- PrCrO3 [Pnma]: r2SCAN+U net magnetic moment excluding 4f moments 0.00 μB per formula unit
- orthorhombic Ba5Sr2Mg [Pmc2_1]: DFT-r2SCAN logarithmic derivative of the magnetic moment with respect to volume 0.05, bulk modulus −V(∂P/∂V) 9.6 GPa
- orthorhombic Co3OF5 [Pmn2_1]: r2SCAN+U ΔE_hull 47 meV/atom, calculated density 4.73 g/cm^3
- tetragonal CaIrN [P4_2/mmc]: DFT-r2SCAN formation energy from the elements -0.76 eV atom⁻¹
- monoclinic lithium dysprosium double tungstate [P2/c]: r2SCAN shifted to the HSE06 gap (remark: 4f levels left out) absorption threshold for vertical transitions at α = 1 μm⁻¹ 5.27 eV, calculated onset energy in excess of the band gap Eg 0.16 eV, absorption threshold for vertical transitions at α = 10 μm⁻¹ 5.36 eV, linear absorption coefficient (direct transitions, 589 nm) 0.00 per μm, theoretical maximum power conversion efficiency of a 0.5 μm thick solar cell from direct absorption 0.0 %
- Y3MgRhPt2Zn2 [Amm2]: DFT-r2SCAN average volume of yttrium atoms by Bader partitioning 15.3 Å^3, average volume of magnesium atoms by Bader partitioning 7.0 Å^3, average volume of rhodium atoms by Bader partitioning 27.8 Å^3, average volume of platinum atoms by Bader partitioning 31.5 Å^3, average volume of zinc atoms by Bader partitioning 17.4 Å^3
- Sr4As3 [I-43d]: r2SCAN+rVV10 unscreened plasma frequency 1.71 eV, Fermi velocity vF (rms) 1.87 ×10⁵ m/s, ρ·λ 35.3 ×10⁻¹⁶ Ω m²
- KPtCl6 [C2/c]: r2SCAN+rVV10 formation energy from the elements -1.02 eV atom⁻¹